Calculations on LiAlS2 (R3m) with optB88-vdW (remark: doubtful) yield a reciprocal of the direction-averaged inverse hole effective mass of 0.894 m0.
With SCAN, we obtain for MgAl2SnO6 (R32, no. 155) (at p = 12 GPa) a reciprocal of the direction-averaged inverse hole effective mass of 0.752 m0.
With PBEsol, we obtain for HfZr3O8 (C2/c, no. 15) (remark: doubtful) a reciprocal of the direction-averaged inverse hole effective mass of 1.619 m0.
Calculations on GeSi4C5 (I-4) (-2% uniaxial strain along [110]) with GFN1-xTB (tight binding) yield a reciprocal of the direction-averaged inverse hole effective mass of 0.731 m0, an elastic strain energy of 4.243 meV atom⁻¹ and a uniaxial stress (+ tensile, − compressive) of -5.900 GPa.
Calculations on K2NbSbO6 (Fm-3m) with PBE (remark: doubtful) yield a reciprocal of the direction-averaged inverse hole effective mass of 1.401 m0.
Calculations on MgCu2O4 (I41/a) (at 6 GPa) with revPBE+D3(BJ) yield a reciprocal of the direction-averaged inverse hole effective mass of 2.815 m0.
Calculations on Sn4SSe7 (C2) with LDA (remark: doubtful: it relaxed to a cell whose proportions differ from the given one's by over 8%) yield a reciprocal of the direction-averaged inverse hole effective mass of 0.302 m0.
With GLLB-SC, we obtain for h-BN (P63/mmc) (remark: doubtful) a reciprocal of the direction-averaged inverse hole effective mass of 1.092 m0.
With mBJ, we obtain for ScGaAl2O6 (R3, no. 146) (remark: doubtful) a reciprocal of the direction-averaged inverse hole effective mass of 1.401 m0.
Calculations on Sn2FeNbO6 (Amm2, no. 38) with PBE (remark: doubtful: the gap is so narrow that the bands may be inverted) yield a reciprocal of the direction-averaged inverse hole effective mass of 0.513 m0.
Calculations on CdZnSe2 (P3m1, no. 156) (at p = 6 GPa) with PBE+D3+SOC yield a reciprocal of the direction-averaged inverse hole effective mass of 0.256 m0.
Calculations on Ag3NaS2 (Ibam, no. 72) (in the Ag3CuS2 lattice) with PBEsol yield a reciprocal of the direction-averaged inverse hole effective mass of 0.422 m0.